Calculated properties

Crystal, Space group, Functional, Result
IrI2Br, C2/m, r²SCAN+rVV10, mean Bader basin volume (Ir) 17.7 Å³; mean Bader basin volume (I) 37.0 Å³; mean Bader basin volume (Br) 31.8 Å³
Ca5Ir2Bi, "I4/mcm, #140", DFT (r2SCAN), mean Bader basin volume (Ca) 16.2 Å³; mean Bader basin volume (Ir) 39.0 Å³; mean Bader basin volume (Bi) 62.4 Å³